First-principles data

Crystal	Symmetry	Theory	Result
Ag2GeTe2Se	Imm2	r2SCAN+rVV10	bulk elastic modulus 50 GPa
Cs2K5Au3	Cmc21	r2SCAN+rVV10	ΔEf -0.1 eV atom⁻¹